Crystal	Space group	System	Functional	Result
Sc5P4Se	I4/m, No. 87	-	r2SCAN meta-GGA	modulus of rigidity 71 GPa; modulus of elasticity in tension 173 GPa
zinc blende aluminum arsenide	F-43m, No. 216	-	derived from a search for surface states (r2SCAN+rVV10)	fraction of the bulk semilocal band gap retained at the surface 73 %
dinickel germanide	Pnma, No. 62	-	r2SCAN meta-GGA	modulus of rigidity 48 GPa; modulus of elasticity in tension 133 GPa
MgSO3	R-3	(02-21) surface	r2SCAN meta-GGA	specific surface energy 0.51 J m-2